| Formula | Symmetry | Theory | V/N [Å³/atom] |
|---|---|---|---|
| triclinic In7Ta4F24 | P-1 | r²SCAN+rVV10 | 16.8 |